First-principles data

When V₄MnMo₃ (space group P4/mmm, #123) (P4/mmm site ordering, fraction of unlike pairs = 50%) is calculated with r2SCAN-L (remark: doubtful: it includes the strain energy of another functional's geometry), the relative energy E_rel (reference: Im3̄m ordering) is -3.272 meV per atom.
When Pd4Mg3Al (space group P4/mmm) (P4/mmm order with 33% unlike pairs) is calculated with SevenNet-0 (machine-learned potential), the relative energy E_rel (reference: Im3̄m ordering) is -12.77 meV per atom.